| Compound | Space group | Functional | E_form [eV per atom] |
|---|---|---|---|
| LiBiSe2 | R-3m | r²SCAN | -0.82 |